clean TiN(100), inhibitor layer of tris(dimethylamino)(methyl)silane (bound by SiMe(NMe2)3 → SiC7H20N3* + ½ H2), surface cell area 1.78 nm², 0.6 molecules nm⁻² | r2SCAN+rVV10 (remark: its electronic state is in doubt; this layer may not form) | θ_vdW 0.33 | maximum opening diameter 9.6 Å | mean molecular height above the surface, measured to the topmost atom 5.5 Å
bare Ru(0001) versus β-Si3N4(0001) with 6.0 Si-H and 6.0 NH per nm², initial uptake of tricarbonyl(2,3-dimethylbutadiene)ruthenium with no inhibitor, precursor partial pressure 10 Pa | transition-state theory on optB88-vdW//r2SCAN+rVV10 (no better than guessing on published processes) (remark: r2SCAN+rVV10 missed its lab check on sticking probabilities; first steps on ideal surfaces, not a film's selectivity; this approach missed its lab check on selectivity; uptake on Ru(0001) may be too high) | log10 uptake-rate ratio, Ru(0001) vs. H-terminated Si3N4, at 250 °C 18.6 | log10 uptake-rate ratio, Ru(0001) vs. H-terminated Si3N4, at 350 °C 16.2
a-HfO2 with an OH site density of 6.7 sites/nm², tetrakis(dimethylamido)hafnium adsorbed on a full inhibitor layer of 1,2-ethanedithiol (bound by ethanedithiol + OH* → C2H5S2* + H2O; 3.3 per nm²), lateral cell area: 1.19 nm² | HSE06-D3(BJ)//r2SCAN+rVV10 (remark: not checked against measurements; one patch of a glass that a learned potential made) | non-dissociative adsorption energy (negative if bound) -0.91 eV
a-SiO2 with an OH site density of 4.1 sites/nm², reaction [C8H17O3P]H* + HfCp(NMe2)3 → [C8H17O3P]Hf(C5H5)(NMe2)2* + HNMe2 (HfCp(NMe2)3 = (cyclopentadienyl)tris(dimethylamido)hafnium) at a full inhibitor layer of octylphosphonic acid (bound by OctPO3H2 + OH* → PC8H18O3* + H2O; 4.1 per nm²), less one molecule per cell,, lateral cell area: 1.45 nm² | ωB97M-V//r2SCAN+rVV10 (remark: not checked against measurements; one patch of a glass that a learned potential made; the reference layer relaxed to a lower form; the slab has a lower form) | ΔE, separated reactants → separated products -0.97 eV
bare W(110), reaction MoO2Cl2 → MoOCl2* + O* at a full inhibitor layer of butanethiol (bound by BuSH → C4H9S* + ½ H2; 6.1 per nm²), less one molecule per cell,, 1.48 nm² cell, gas at 10 Pa | transition-state theory on optB88-vdW//r2SCAN+rVV10 (remark: not checked against measurements; from a constrained structure, not a true saddle; the adsorbed precursor is ionized, so this holds only at about one per cell; the rate leaves out the wait in a deeper state, so may be far too fast; the reference layer relaxed to a lower form; the top may be a constrained point on the way into the layer; with estimated vibrations) | log10(net TOF / s⁻¹) at 250 °C, without competing reactions 4.2 | log10(net TOF / s⁻¹) at 400 °C, without competing reactions 3.9 | log10(net TOF / s⁻¹) at 550 °C, without competing reactions 3.4
disordered RuO2 layer on Ru(0001), with 3.8 OH per nm² (a model of ruthenium's native oxide), carrying the product of O-H* + RuO4 → O-RuO3(OH)*, reaction RuO3(OH)* + H2 → RuHO2(OH)2*, lateral cell area: 1.57 nm² | rev-vdW-DF2//r2SCAN+rVV10 (remark: not checked against measurements; its electronic state is in doubt; one patch of a glass that a learned potential made; the reference surface relaxed to a lower form; the surface rearranged as it relaxed) | reaction barrier from the adsorbed state 0.99 eV | transition-state energy relative to the separated reactants 1.01 eV | E(adsorbed products) − E(separated reactants) -0.29 eV
Ru(0001), with a quarter layer of O in hcp hollows (2×2), reaction HfCl4 → HfCl3* + Cl* at a full inhibitor layer of aniline (bound by aniline → C6H6N* + ½ H2; 4.0 per nm²), 1.76 nm² cell, gas at 10 Pa | transition-state theory on rev-vdW-DF2//r2SCAN+rVV10 (remark: not checked against measurements; an inhibitor lifts off the surface, over an unknown barrier; from a constrained structure, not a true saddle; includes a rearrangement of the surface; other bonds change too; the inhibitors move aside, over an unknown barrier; the product can fall back, so it assumes a further step that takes 1 s; the top may be a constrained point on the way into the layer; with estimated vibrations) | log10(net TOF / s⁻¹) at 150 °C, without competing reactions -8.8 | log10(net TOF / s⁻¹) at 250 °C, without competing reactions -8.5 | log10(net TOF / s⁻¹) at 350 °C, without competing reactions -9.2
clean Cu(111) surface, trichloro(cyclopentadienyl)hafnium adsorbed on a full inhibitor layer of acetic acid (bound by AcOH → C2H3O2* + ½ H2; 6.7 per nm²), lateral cell area: 1.48 nm² | transition-state theory on optB88-vdW//r2SCAN+rVV10 (remark: not checked against measurements; with estimated vibrations) | log10 of the first-order rate constant for molecular desorption in s⁻¹ at 150 °C 12.5